First-principles data

the gas-phase reaction Al(hfac)I2 → AlI2 + hfac (hfac: hexafluoroacetylacetonate) was studied in a collision-limit estimate on CCSD(T)//PBE0-D3(BJ) with Lindemann falloff (remark: not checked against measurements), where its decadic logarithm of the maximum rate coefficient in s⁻¹ at 300 °C in 100 Pa of N2 equals -28.7. Within a collision-limit estimate on CCSD(T)//PBE0-D3(BJ) with Lindemann falloff, the gas-phase reaction Al(Me-amd)(C2H5)2 → Al(Me-amd)(C2H5) + C2H5 (Me-amd: N,N'-dimethylacetamidinate) (remark: not checked against measurements) is found to have a decadic logarithm of the maximum rate coefficient in s⁻¹ at 300 °C in 100 Pa of N2 of -10.0. Within a collision-limit estimate on ωB97M(2)//PBE0-D3(BJ) with Lindemann falloff, the gas-phase reaction SiI4 → SiI3 + I (remark: not checked against measurements) is found to have a decadic logarithm of the maximum rate coefficient in s⁻¹ at 300 °C in 100 Pa of N2 of -9.4. the gas-phase reaction cyclo[CH(CH(CH3)2)CH2CH2CH(CH3)CH2CH2] → cyclo[CH(CH3)CH2CH2CH(CHCH3)CH2CH2] + CH3 was studied in a collision-limit estimate on r2SCAN-D4//PBE0-D3(BJ) with Lindemann falloff (remark: not checked against measurements), where its decadic logarithm of the maximum rate coefficient in s⁻¹ at 300 °C in 100 Pa of N2 equals -8.8. Within a collision-limit estimate on ωB97M-V//PBE0-D3(BJ) with Lindemann falloff, the gas-phase reaction PtI2 → PtI + I (remark: not checked against measurements; spin-orbit coupling is treated only roughly; the program warned about an electronic state) is found to have a decadic logarithm of the maximum rate coefficient in s⁻¹ at 300 °C in 100 Pa of N2 of -8.0. the gas-phase reaction Al(Me-amd)I2 → Al(Me-amd)I + I (Me-amd: N,N'-dimethylacetamidinate) was studied in a collision-limit estimate on ωB97M-V//PBE0-D3(BJ) with Lindemann falloff (remark: not checked against measurements), where its decadic logarithm of the maximum rate coefficient in s⁻¹ at 300 °C in 100 Pa of N2 equals -15.8. Within a collision-limit estimate on ωB97M(2)//PBE0-D3(BJ) with Lindemann falloff, the gas-phase reaction Al(CH3)2F → Al(CH3)F + CH3 (remark: not checked against measurements) is found to have a decadic logarithm of the maximum rate coefficient in s⁻¹ at 300 °C in 100 Pa of N2 of -14.2. Within a collision-limit estimate on ωB97M(2)//PBE0-D3(BJ) with Lindemann falloff, the gas-phase reaction CH2C(NH2)NH2 → CH2C(NH)NH2 + H (remark: not checked against measurements) is found to have a decadic logarithm of the maximum rate coefficient in s⁻¹ at 300 °C in 100 Pa of N2 of -15.8.